Calculated properties

crystal & space group & system & functional & remark & result \\
\hline
e + AlF$_{2}$(NH$_{2}$) → NH$_{2}$ + AlF$_{2}$+ + 2e (dissociative ionization, gas phase) & - & - & CCSD(T)//ωB97X-D3(BJ) & not checked against measurements & thermodynamic threshold energy at 0 K 13.25 eV \\
α-quartz silica & No. 154 & P$_\text{Si}$-Mg$_\text{Si}$, charge 0, spin 1/2, about C1 symmetry, nucleus: Si with 4 O at 1.60 to 1.65 Å, 1.65 Å from the atom with the most spin & DD-PBE0 on HSE06 geometries & HSE06, which gave the structure, may spread the hole too far; the isotropic part lacks core polarization & ²⁹Si isotropic hf coupling (A$_{xx}$ + A$_{yy}$ + A$_{zz}$)/3 39.0 MHz; A$_{dip}$(²⁹Si) (A∥ = A$_{iso}$ + 2A_dip) -0.92 MHz \\
(3-aminopropyl)triethoxysilane adsorbed on β-Si3N4(0001) with 6.0 NH2 and 6.0 NH per nm² & - & coverage 0.67 × 10¹⁴ cm⁻², molecular state & r²SCAN+rVV10 & not checked against measurements & binding energy to the surface (negative if bound) -1.00 eV \\
I-doped stepped Ir(211) (one dopant atom on the Ir site 2.2 Å below the surface) & - & - & BEEF-vdW on rescaled rev-vdW-DF2 geometries & the same calculation in rev-vdW-DF2 missed its lab check on pure metals; metastable, as a structure with a displaced host atom lies over 1 eV lower & substitution energy of I for Ir (I referenced to gas-phase HI minus ½ H$_{2}$, Ir to solid Ir) 3.92 eV; E$_{seg}$ (vs. equivalent site 4.6 Å deep, negative when this site is preferred) -0.62 eV \\
gaseous SbH2(OMe) & - & name: dihydrido(methoxo)antimony & binary-encounter-Bethe (BEB) theory on Hartree-Fock orbitals with an ωB97M-V threshold & not checked against measurements & total ionization cross section at an incident electron energy of 70 eV 9.25 Å²; total ionization cross section at an incident electron energy of 100 eV 8.90 Å²; total ionization cross section at an incident electron energy of 200 eV 6.95 Å²; total ionization cross section at an incident electron energy of 500 eV 4.04 Å²; total ionization cross section at an incident electron energy of 1000 eV 2.43 Å² \\
monoclinic Hf$_{0.5}$Zr$_{0.5}$O$_{2}$ of space group P21/c doped with Gd (3.12% of cation sites) and Sc (3.12% of cation sites), compensated by vacancies on 1.56% of O sites & - & fully relaxed, single Hf$_{15}$Zr$_{15}$GdScO$_{63}$ SQS & PBEsol & not checked against measurements & smallest of the three pseudocubic lattice parameters 5.128 Å; middle pseudocubic lattice parameter 5.204 Å; longest pseudocubic lattice constant 5.283 Å \\
dissociative electron capture by Sn(SiH$_{3}$)$_{3}$ in the gas phase giving Sn(SiH$_{3}$)$_{2}$ + SiH$_{3}$⁻ & - & - & CCSD(T)//ωB97X-D3(BJ) & not checked against measurements & thermodynamic threshold energy at 0 K 0.58 eV \\
zinc-blende cadmium sulphide & - & Y$_\text{Cd}$ & DD-RSH-CAM & a further charge may be stable; this method missed its lab check & most positive stable charge 1 e; lower end of the stable charge-state range 0.00 e \\
the aqueous cleavage of the Zr-O bond of Zr(OH)3-OSi(OH)3 (a cluster model of a silicate of Zr) by H3PO4 & - & 3 further explicit waters, etchant at 1 mol/L, an alternative to the lowest path found, a path on which the metal first binds the new group & ωB97M-V/C-PCM//B3LYP-D4 & this method missed its lab check; the metal has fewer neighbors than in many solids, so may react far more easily than its film; the metal may hold too few waters; ωB97M-V's barriers on metals are below measured ones; forms with a further bridge, which can be much lower, were left out & Gibbs free energy barrier at 25 °C (largest rise from the reactants or any preceding minimum) 72.0 kJ/mol \\
Ga_Al near the a-Al$_{2}$O$_{3}$/a-InGaZnO$_{4}$ interface & - & 5.1 Å into the amorphous Al2O3 from interface 1, at a site bonded to 5 O, Fermi level at the VBM of amorphous InGaZnO4, against α-Ga and fcc Al & HSE06 & one site in one model; a hybrid's energy for a metal is a doubtful reference; not checked against measurements & defect formation energy in charge state 0 3.16 eV \\
Hf$_{2}$CuGe$_{4}$ & No. 63 & r²SCAN geometry, c < a < b setting & PBEsol & - & ballistic-limit conductance per cross-sectional area, current crossing the (111) plane 0.357 ×10¹⁵ S/m² \\
Al(CH$_{3}$)Cl$_{2}$(ads) → Al(CH$_{3}$)Cl(ads) + Cl(ads) on the Mo(321) surface & - & - & optB88-vdW//rev-vdW-DF2 & the same calculation in rev-vdW-DF2 missed its lab check; the saddle is mainly another motion than the bond's breaking; further bonds break past the saddle; the top lies below the separated reactants or products & reaction barrier measured from the adsorbed reactant -0.01 eV; transition-state energy relative to the gas-phase reactant -3.04 eV \\
wurtzite ZnO with Na on 16.7% of the cation sites and Ga on 16.7% of the cation sites & - & stress-free, one quasi-random Zn32Na8Ga8O48 cell & HSE06 & not checked against measurements & v$_{L}$ along c at constant D 5.89 km s⁻¹ \\
β-Ga$_{2}$O$_{3}$(001) slab in vacuum (6 cation layers, bulk space group C2/m) & - & bare slab, Miller indices for a 12.2 × 3.0 × 5.8 Å cell & r²SCAN+rVV10 & not checked against measurements & average bond length d$_{avg}$ of surface O coordinated to 2 metal atoms 1.76 Å; mean Bader charge q$_{B}$ of μ_2-O at the surface -1.22 e; average bond length d$_{avg}$ of surface O coordinated to 3 metal atoms 1.94 Å; mean Bader charge q$_{B}$ of μ_3-O at the surface -1.25 e; average bond length d$_{avg}$ of surface O coordinated to 4 metal atoms 2.06 Å; mean Bader charge q$_{B}$ of μ_4-O at the surface -1.30 e \\
non-crystalline In–Ga–Zn oxide with [In]:[Ga]:[Zn] = 1:1:4 & - & O atom (bonded to 1 In and 3 Zn at 1.91 to 2.14 Å), defect-free, melt-quenched sample 4 & HSE06 on r²SCAN geometries & such values missed their lab check; a learned potential made the glass & NQCC C_Q for ¹⁷O -3.73 MHz \\
CH$_{2}$C(CH$_{2}$)O(ads) on Pt(111) & - & - & optB88-vdW//rev-vdW-DF2 & the same calculation in rev-vdW-DF2 missed its lab check & formation energy taking CH$_{4}$(g), H$_{2}$O(g) and H$_{2}$(g) as reference states 2.61 eV \\
an isolated pair of neutral Au and Tl atoms & - & lowest electronic state found, head-on collision, by centre-of-mass energy & scalar-relativistic MP2 & not checked against measurements & r$_{min}$ at 300 eV 1.061 Å \\
the gas-phase dissociation CF3CH2OH → CF2CH2OH + F & - & parent molecule: 2,2,2-trifluoroethanol & ωB97M-V//ωB97X-D3(BJ) & not checked against measurements & energy required to break the bond at T = 0 K 5.46 eV \\
rutile TiO$_{2}$–GeO$_{2}$ with (110) superlattice ordering & - & 2 and 2 cation planes in turn, stress-free, space group Pmma & DD-PBE0 on r²SCAN+rVV10 geometries & not checked against measurements & computed band-gap energy 3.25 eV \\
pristine Cu(111) & - & reaction [C4H9S]* + Hf(MeCp)2Me(OMe) → Me* + [C4H9S]Hf(MeCp)2(OMe)* (Hf(MeCp)2Me(OMe) = methoxo(methyl)bis(methylcyclopentadienyl)hafnium) at a full inhibitor layer of butanethiol (bound by BuSH → C4H9S* + ½ H2; 6.1 per nm²), in-plane cell area 1.48 nm², pressure of the gas 10 Pa & transition-state theory on rev-vdW-DF2//r²SCAN+rVV10 & not checked against measurements; a higher saddle may lie on the way; an inhibitor lifts off the surface, over an unknown barrier; from a constrained structure, not a true saddle; includes a rearrangement of the surface; the top may be a constrained point on the way into the layer; with estimated vibrations & Arrhenius parameter E$_{a}$ for the rate constant from the adsorbed state at 250 °C 2.19 eV; log k (base 10, k in s⁻¹) for the surface reaction from the adsorbed state at 250 °C -9.6; log10 of the gross forward rate per site in s⁻¹ at 250 °C, not corrected for the reverse reaction -20.5 \\
the gas-phase ion-pair formation e⁻ + CuCp → Cu⁺ + Cp⁻ + e⁻ & - & - & B2GP-PLYP-D3(BJ)//ωB97X-D3(BJ) & not checked against measurements & thermodynamic threshold energy at 0 K 8.36 eV \\
the third transition state in the aqueous cleavage of the Si-O bond of SiF3-OSiF3 (a cluster model of SiO2) by HF2⁻ & - & 3 further explicit waters, etchant at 1 mol/L, associative path; at this point: Si-O breaks & B3LYP-D4/C-PCM & - & Si–O(leaving group) distance 1.688 Å; abs(ν$_{imag}$) 50 cm^-1 \\
the gas-phase ligand exchange SiHCl3 + AlCl3 → SiCl4 + AlHCl2 & - & - & CCSD(T)//ωB97X-D3(BJ) & not checked against measurements & enthalpy of activation at 298 K (singlet pathway, from separated reactants) 90.9 kJ/mol \\
Li substituting for Al at the 180° domain wall on (11-20) in wurtzite AlN & - & armchair domain wall, defect charge -2, wall area per defect 107 Å², moving as a flat plane & r²SCAN+rVV10 & not checked against measurements; uncorrected for its images' field, which can attract the wall & E$_{b}$ (wall step through the defect, easier direction) 1.683 eV; barrier to the wall stepping through the defect in the less favourable direction 1.683 eV; overall energy barrier for the domain wall to pass the defect, easier direction 2.162 eV; overall energy barrier for the domain wall to pass the defect, harder direction 2.162 eV \\
HfZrO4 & Pc & C on O's site, polar orthorhombic phase, Hf and Zr in alternate (001) planes, charge +1, spin 1/2, on the O site with 2 Hf and 2 Zr at a mean 2.19 Å, about C1 symmetry, nucleus: O with 2 Zr at 2.04 to 2.27 Å and 1 Hf at 2.08 Å, 2.57 Å from the atom with the most spin & DD-PBE0 on HSE06 geometries & this charge is never the stable one & ¹⁷O hyperfine coupling (A$_{xx}$ + A$_{yy}$ + A$_{zz}$)/3 -18.8 MHz; anisotropic ¹⁷O hyperfine coupling constant b (A∥ = a + 2b) -6.17 MHz; e²qQ/h for ¹⁷O 1.71 MHz; net unpaired spin inside the atomic Voronoi polyhedron 0.041 electrons \\
reaction Rh(acac)(CO)2* + H* → Rh(CO)2* + Hacac* on Si-terminated MnP-type RhSi(011) (axes b < a < c) & - & Hacac: acetylacetone (enol), acac: acetylacetonate & harmonic transition-state theory on r²SCAN+rVV10//rev-vdW-DF2 & the same calculation in rev-vdW-DF2 missed its lab check on barriers; only an estimate, as no saddle converged & log10 of the forward rate coefficient in s⁻¹ per surface site at 200 °C, for unit coverages of the reactants 5.8; log10 of the forward rate coefficient in s⁻¹ per surface site at 300 °C, for unit coverages of the reactants 7.1; log10 of the forward rate coefficient in s⁻¹ per surface site at 400 °C, for unit coverages of the reactants 8.1; log10 of the reverse rate constant in s⁻¹ at 300 °C, per site at unit coverages 4.8 \\
the reactant complex of the gas-phase abstraction Rh(C2H4)2(acac) + H → Rh(CH3C(O)CHC(CH2)O)(C2H4)2 + H2 & - & doublet; acac: acetylacetonate & ωB97X-D3(BJ) & - & excess of spin-up over spin-down electrons on the first reactant's atoms 0.88 \\
germanium & No. 227 & Ga replacing Ge at the coherent twin interface with (111) twin plane, q = 0, including its carrier, as in heavily doped material & HSE06 on r²SCAN geometries (VASP) & not checked against measurements; the cell has little or no gap & ΔE$_{seg}$ (site adjacent to the fault plane, nearest position, negative = segregation favored) -0.008 eV; segregation energy at the lowest-energy site near the fault (negative = bound) -0.004 eV \\
SiMe2(NMe2)2 adsorbed on bare monoclinic HfO2(-111) & - & coverage 0.76 × 10¹⁴ cm⁻², molecular state & ωB97M-V//r²SCAN+rVV10 & not checked against measurements; at best metastable, as a reacted form is lower in r2SCAN+rVV10 & binding energy to the surface (negative if bound) -2.03 eV \\
gas-phase dissociative electron attachment e⁻ + GeMe3(O2CH) → GeMe2(O2CH)⁻ (rearranged) + CH3 & - & - & B2GP-PLYP-D3(BJ)//ωB97X-D3(BJ) & not checked against measurements & thermodynamic threshold energy at 0 K 1.40 eV \\
gas-phase reaction SiH3(NiPr2) → SiH3(NHiPr) + propene & - & - & transition-state theory on ωB97M-V//PBE0-D3(BJ) & not checked against measurements & log10[k∞(200 °C)/s⁻¹] -18.6; log10[k∞(300 °C)/s⁻¹] -13.0; log10[k∞(400 °C)/s⁻¹] -9.0 \\
unimolecular gas-phase decomposition of ZrF$_{3}$(OH) to ZrF$_{3}$ + OH & - & - & PBE0-D3(BJ)//ωB97X-D3(BJ) & not checked against measurements & energy required to break the bond at T = 0 K 5.39 eV \\